First-principles data

Q: What does SevenNet-0 (machine-learned potential) give for LaLuCu2O2Se2 in P4mm?
A: The bulk modulus B is 82 GPa.

Q: What does DFT-PBEsol give for HfRhNiCu intermetallic in Pmmm?
A: The bulk modulus B is 200 GPa.

Task: estimate the DFT-PBEsol result for Lu6NbO12 (lutetium niobium oxide) in R-3.
Answer: bulk modulus B 170 GPa

Q: What does DFT (r2SCAN) give for Sr2CaIn3Bi6 intermetallic in C2/m?
A: The bulk modulus B is 38 GPa.

Task: estimate the PET-OMat-S (machine-learned potential) result for Rh2NiGe (rhodium nickel germanide) in P4/mmm.
Answer: bulk modulus B 207 GPa

Task: estimate the PET-MAD-S 1.6 (machine-learned potential) result for Ca2AuIn intermetallic in P4/mmm.
Answer: bulk modulus B 44 GPa

Q: What does PET-OMat-S (machine-learned potential) give for SrCaZnBiAs in Cmc21?
A: The bulk modulus B is 38 GPa.

Q: What does rVV10 give for NbPt2S5Se in P3m1?
A: The bulk modulus B is 49 GPa.

Task: estimate the DFT-PBEsol result for Ge3C in R3m.
Answer: bulk modulus B 91 GPa

Q: What does MEAM (force field) give for CrNi5 intermetallic in P-62m?
A: The bulk modulus B is 186 GPa.

Task: estimate the vdW-DF3-opt2 result for Rb2NaIrCl6 in Fm-3m.
Answer: bulk modulus B 28 GPa

Task: estimate the rVV10 result for Li2TeBr6 in R-3.
Answer: bulk modulus B 18 GPa